formula	symmetry	case	measured	theory	remark	calculated bandgap energy [eV]
AgCuPS$_4$	I$\bar{4}$	biaxially strained by -1.5% in the (001) plane	-	r²SCAN+rVV10	-	0.00
xenotime-type lutetium(III) phosphate	-	+3% [001] uniaxial strain, lateral dimensions fixed	unstrained LuPO4 (I41/amd): band gap = 8.3 eV	r2SCAN meta-GGA	-	6.55
MgCd4Se5	I-4	-	-	r²SCAN+D4	-	1.45
Ca2Mg2AsSe2Cl	Imm2	-	-	PBE0	-	3.02
zinc-blende HgSe	F-43m	-	band gap = 0.0 eV (zero-gap material)	r²SCAN+rVV10	-	0.00
MnNiO$_2$	Cmmm	-	-	N12	-	0.00
stannite copper cadmium tin selenide	-	-	band gap = 0.96 eV (tetragonal)	r²SCAN50	-	3.37
ordered Sn$_{0.5}$Ge$_{0.25}$Si$_{0.25}$	R3m	biaxially strained by -1.5% in the (0001) plane	-	GW (G0W0 from r²SCAN)	doubtful	0.66
GeSi7	Pmm2	-	-	B1WC	-	1.17
RuWCN	Amm2	-	-	GGA-PBEsol	-	0.00
Ag3Sn	I4/mmm	-	Ag3Sn (Pmmn): band gap = 0 eV (a metal, no gap)	r2SCAN meta-GGA	-	0.00
GeKP	P6$_3$mc	-	-	HSE06 hybrid DFT	-	1.38
CMoV	P2/m	-	CMoV (hexagonal): band gap = 0 eV (a metal, no gap)	HSEsol	-	0.00
ZrNi2Si2	I4/mmm	at 10 GPa	-	r²SCAN-L	-	0.00
Au$_2$SbSn	Pm	-	-	r2SCAN meta-GGA	-	0.00
Hf2CSb	R-3m	on the lattice of Ti2CSb	-	r2SCAN meta-GGA	-	0.00
Al3As2N	Cmc21	-	-	HSE06 hybrid DFT	-	2.29
AgAl$_2$CuSe$_4$	I$\bar{4}$	external pressure of 4 GPa	-	PBE0-1/3	-	3.82
rock salt scandium(III) nitride	-	-	band gap = 0.9 eV	optB88-vdW	-	0.00
GeMoSi	P3$_2$12	biaxially strained by +1.5% in the (0001) plane	-	GGA-PBEsol	doubtful: the gap is so narrow that the bands may be crossed or inverted	0.03
strontium orthogermanate (Sr$_2$GeO$_4$)	Ama2	-	-	HSE06 hybrid DFT	-	4.97
hexagonal diamond elemental tin	P6$_3$/mmc	-	Sn (α): band gap = 0.0 eV (300 K, direct)	HSE06 hybrid DFT	-	0.00
H$_2$HfTe	I4mm	-	-	r²SCANh	-	1.20
As$_2$AuTi$_6$	P$\bar{6}$2m	-	-	r2SCAN meta-GGA	-	0.00
AgCl$_6$Cu	R$\bar{3}$	-	-	PBEsol+SOC	-	0.00
BaCu$_2$GeS$_3$Se	P1	biaxially strained by -1% in the (100) plane	-	r2SCAN meta-GGA	-	0.98
ordered Ba$_{0.5}$Sr$_{0.25}$Ca$_{0.25}$S	Cmmm	-	-	vdW-DF-C09	-	2.14
MoN$_4$Ti$_2$V	P$\bar{6}$m2	-	-	r2SCAN meta-GGA	-	0.00
ordered Mg$_{0.2}$Zn$_{0.8}$S$_{0.6}$Te$_{0.4}$	Imm2	+2% [100] uniaxial strain, lateral dimensions fixed	-	rev-vdW-DF2	-	0.93
Be$_4$GaIr	F$\bar{4}$3m	-	-	HSE06 hybrid DFT	-	0.73
ordered Sc$_{0.5}$In$_{0.25}$Ga$_{0.25}$N	R3m	-	-	GW (G0W0 from r²SCAN)	-	2.03
Ge$_3$Pb	I$\bar{4}$2d	-	-	GGA-PBEsol	-	0.00